Simulation summary

Cd1 Hg5 S2 Te4 (P3m1); Stillinger-Weber (force field); elastic modulus C44 15.67 GPa; isotropic Poisson ratio (VRH) 0.343; isotropic aggregate VP 3.066 km/s; transverse elastic wave velocity in the polycrystal 1.500 km/s; Debye temperature from elastic wave velocities 160.4 K
Be1 S5 Zn4 (I-4m2), (001) plane strained biaxially by +2.4%; PBEsol; energy relative to the unstrained structure 6.449 meV atom⁻¹; average in-plane normal stress (+ tensile, − compressive) 2.321 GPa
VSTe (P3m1), on the lattice of SnSTe; rVV10; lowest optical-branch frequency at the BZ center (negative for an imaginary mode) 12.39 cm-1
Co2 N1 (Pnnm); PBEsol; density of states within about 0.2 eV of the Fermi energy 0.876 states/eV per atom
Al1 Hf2 N3 (Immm); HSE06; formation enthalpy -1.43 eV/atom
Mn1 Pt1 Zr1 (P4/nmm); PET-OMat-S (machine-learned potential) (remark: not the ground state); formation enthalpy -0.43 eV/atom
ordered InP0.25As0.25Sb0.5 (R3m); MACE-MPA-0+D3(BJ) (machine-learned potential); compression modulus 51 GPa
Au2 Bi1 In1 (Pm), pressure: 8 GPa; HSE06 (remark: doubtful: it relaxed to a cell whose proportions differ from the given one's by over 8%); cell volume per atom 21.1 Å^3/atom
Ag3 K1 Se4 Ti1 (P-43m); PBEsol+SOC; compression modulus 36 GPa
ZrCu4Ga (F-43m); HSE06; cell volume per atom 14.0 Å^3/atom
Pd2AuSn2 (P3m1); HSE06; cell volume per atom 19.4 Å^3/atom
Pd1 Pt1 Ti1 Y1 (F-43m); r2SCAN; density of states within about 0.2 eV of the Fermi energy 1.072 states/eV per atom; mean Fermi velocity ⟨vF⟩ 3.287 10⁵ m/s
N5 Nb4 (I4/m), (001) plane strained biaxially by -1.6%; PET-MAD-S 1.6 (machine-learned potential); energy relative to the unstrained structure 10.31 meV atom⁻¹; average in-plane normal stress (+ tensile, − compressive) -9.724 GPa
S2 Se2 Sn7 Te3 (C2/m); r2SCAN; average Sn-site bond length (6 nearest neighbors) 3.069 angstrom
C3 F1 La2 Na1 O9 (P-6m2); SevenNet-l3i5 (machine-learned potential); lowest optical-branch frequency at the BZ center (negative for an imaginary mode) 69.91 cm-1
Cd2 Hf1 Zn3 (P4/mmm); HSE06; calculated band-gap energy 0.00 eV